DFT results

| crystal | symmetry | theory | theoretical bandgap energy [eV] |
|---|---|---|---|
| hexagonal CaC2 | P6_3/mmc | HSE06+D3 | 2.97 |
| monoclinic Cu2MoO5 | C2/m | HSE06 | 3.18 |